When a sulfur interstitial defect (Sᵢ) in tetragonal Si2 W1 (space group I4/mmm, #139) (lowest-energy site, S coordinated by 6 Si and 2 W) is calculated with r2SCAN, the S LVM energy (lowest of 3 modes, fixed host) is 50 meV, the second-lowest of the three local vibrational mode energies of S (host atoms fixed) is 54 meV and the energy of the highest of the three local vibrational modes of S in a frozen host lattice is 69 meV.